DFT results

Co3 Mn3 Pt2 in P4mm, no. 99, -2% biaxial strain in the (001) plane
functional: r2SCAN
remark: not the ground state
magnetic moment: 2.3 Bohr magnetons per atom